Calculated properties

1. Rh₅Ni, (110)-cut slab, parent-cubic {100} orientation, thickness of about 8 Å, with replacement of the outermost nickel by palladium: HSE06 workfunction 5.18 eV
2. Na₃Ba₃AsSb₂, (10-10)-cut slab, ≈7-Å-thick layer with the outermost Ba substituted by Ca, indices in the ordered crystal's lattice basis: PBEsol ionization potential (IP) 3.57 eV
3. La₃CuSiSe₇ (P6₃), point defect Bi_Se (site 2 of 3), on 1 of 14 sublattice sites: HSE06 (remark: doubtful: it includes the strain energy of another functional's geometry) substitutional energy 3.62 eV
4. In₂MnZr₂S₆ (C2/m), (010) slab, 16.3-Å-thick slab: HISS (remark: not the ground state) calculated E_gap 1.46 eV
5. ordered In₀.₇₅Al₀.₂₅P₀.₇₅As₀.₂₅ (Cm), point defect V_As (q = 0) (site 2 of 2), 32-atom simulation cell, with respect to the elemental phases: r2SCAN+rVV10 formation energy 3.38 eV
6. CaOCl, point defect V_Cl (q = 0) in a sheet, 24-atom simulation cell, with respect to the elemental phases: PBEsol formation energy 2.48 eV
7. NbPtGe (Pnma), (001) slab, 3.7-Å-thick slab: PBEsol γ_surf 1.86 J/m2
8. CaMg₂Au₃ (P4/mmm): HSE06 density of states within about 0.4 eV of the Fermi energy 0.317 states/eV per atom, Voigt–Reuss–Hill shear modulus 35.25 GPa, VRH Young's modulus 90.72 GPa, C11 101.2 GPa, C12 49.17 GPa, C13 53.40 GPa
9. CoPdSi₄ (R-3m), point defect V_Pd (q = 0), 24-atom simulation cell, with respect to the elemental phases: SevenNet-l3i5 (machine-learned potential) formation energy 2.00 eV
10. AuCuSeS₃ (P2₁/m), (001) slab, 15.3-Å-thick slab: PBEsol ionization potential (IP) 5.00 eV
11. huanzalaite (magnesium tungstate), point defect Y_W, on 1 of 8 sublattice sites: optB86b-vdW (remark: doubtful: it includes the strain energy of another functional's geometry) substitutional energy 3.99 eV
12. Pd₂InSb (P2₁/c), (100) slab, 7.9-Å-thick slab: r2SCAN+SOC (remark: doubtful) density of states within about 0.2 eV of the Fermi energy 0.437 states/eV per atom
13. Sc₆IrAg₅ (Cmmm), (010) slab, 14.3-Å-thick slab: HSE06 workfunction 3.70 eV
14. Hf3Ta3ZrV2 (R3): r²SCAN formation energy per atom 0.13 eV per atom
15. SrMg₂Au (Cmcm), (110) slab, 8.2-Å-thick slab: HSE06 (remark: doubtful) density of states within about 0.2 eV of the Fermi energy 0.683 states/eV per atom
16. TaAu₅, (10-10)-cut slab, ~13 Å thick ({11-20} of the parent hexagonal lattice): HSE06 calculated E_gap 0.00 eV
17. WMo₄Si₃ (I4/mcm), (101) slab, 8.7-Å-thick slab: r²SCAN density of states within about 0.2 eV of the Fermi energy 0.757 states/eV per atom
18. Cu₃Sn (Pm-3m), (111) slab, 4.4-Å-thick slab: r2SCAN+SOC γ_surf 0.87 J/m2
19. Nb₃WSe₈ (Cm): OFR2 density of states within about 0.4 eV of the Fermi energy 0.566 states/eV per atom
20. RbAuHgS2 (P-1), N substituting for S, 1 in 12: PBEsol a-axis lattice constant 5.723 Å, b-axis length 6.820 Å, unit-cell parameter c 7.251 Å, d_avg (doped site to nearest atom) 1.988 Å, lattice volume change on a per-atom basis -1.334 %
21. In₃P₂As (Pmn2₁), (100) slab, 10.5-Å-thick slab: PBEsol γ_surf 0.63 J/m2
22. copper selenate (C2/c), point defect Te_Se, on 1 of 6 sublattice sites: N12 M_tot per cell 6 μ_B, largest atomic spin magnetic moment 0.568 μ_B
23. ZrTi₂WN₂ (Amm2), (010) slab, 10.4-Å-thick slab: r²SCAN γ_surf 2.05 J/m2
24. Sr₂Ag₂PBi (P3m1), point defect Ag_Bi (q = 0), 24-atom supercell: r²SCAN density of states within about 0.4 eV of the Fermi energy 0.240 states/eV per atom